Task: estimate the HSEsol result for orthorhombic Pd2W in Immm, no. 71 (+2% (001) biaxial strain).
Answer: density of states N(E) averaged over approximately EF ± 0.2 eV 0.414 states/eV per atom, Fermi-surface average of vF 6.770 10⁵ m/s, strain energy 19.50 meV atom⁻¹ and average of the two in-plane principal stresses (tension taken as positive) 10.48 GPa

Task: estimate the r2SCAN result for hexagonal GaZnY in P6_3mc, no. 186.
Answer: density of states N(E) averaged over approximately EF ± 0.2 eV 0.139 states/eV per atom